DFT results

Co1 Ni1 P2 (P-3m1) by SevenNet-0 (machine-learned potential) → bulk modulus 212 GPa
Au1 Li1 Mg2 (R-3m), superlattice, 4/4 stacking by GGA-PBEsol → formation energy -0.37 eV per atom